DFT results

Compound  Symmetry  Case  Theory  Result  lab value
orthorhombic tin(IV) sulfide (SnS2)  Pnnm, No. 58  -  r²SCANh  computed smallest valence-to-conduction band gap at the same k-point 1.062 eV  SnS2 (CdI2 type, P-3m1): smallest direct gap 2.88 eV (single crystal, forbidden direct transitions, optical absorption)
trigonal cesium hexafluorohafnate (Cs2HfF6)  P-3m1, No. 164  -  revPBE0+SOC  computed smallest valence-to-conduction band gap at the same k-point 10.02 eV  -
orthorhombic Ba2Tl2O5  Ima2, No. 46  -2.4% (001) biaxial strain  HSE06  computed smallest valence-to-conduction band gap at the same k-point 0.189 eV; strain energy per atom 9.449 meV/atom; ⟨σ_∥⟩ (tension positive) -3.687 GPa  -
orthorhombic Sr2ZnO3  Pnma, No. 62  -  HSE06  computed smallest valence-to-conduction band gap at the same k-point 4.302 eV  -